Calculated properties

A Zn atom (bonded to 4 O at 1.93 to 2.04 Å) in low-density a-InGaZnO4 (ρ = 5.24 g/cm³) (defect-free, melt-quenched sample 2) was studied in HSE06 on r2SCAN geometries (remark: such values missed their lab check; a learned potential made the glass), where its electric quadrupole interaction constant C_Q(⁶⁷Zn) equals 17.2 MHz. A Zn atom (bonded to 4 O at 1.90 to 2.03 Å) (the lower in coupling of 2 such) in amorphous 1:1:2 indium-gallium-zinc oxide (defect-free, melt-quenched sample 1) was studied in HSE06 on r2SCAN geometries (remark: such values missed their lab check; a learned potential made the glass; the sign means little, as η is near 1), where its electric quadrupole interaction constant C_Q(⁶⁷Zn) equals 14.4 MHz. Within HSE06 on r2SCAN geometries, a Zn atom (bonded to 4 O; 3.90 Å from the defect) (the lower in coupling of 2 such) at interstitial H (charge -1; as H on metal; nearest metals Zn at 1.6 Å, Zn at 1.7 Å, Zn at 2.4 Å, Zn at 2.6 Å and Zn at 3.1 Å) in a-In-Zn-O (cation ratio In:Zn = 1:5) (remark: such values missed their lab check; a learned potential made the glass; usually not the lowest form at this charge; the sign means little, as η is near 1) is found to have an electric quadrupole interaction constant C_Q(⁶⁷Zn) of -17.8 MHz. Within HSE06 on r2SCAN geometries, a Zn atom (bonded to 4 O at 1.95 to 2.02 Å) in amorphous 1:1:4 indium-gallium-zinc oxide (defect-free, melt-quenched sample 4) (remark: such values missed their lab check; a learned potential made the glass) is found to have an electric quadrupole interaction constant C_Q(⁶⁷Zn) of -20.2 MHz.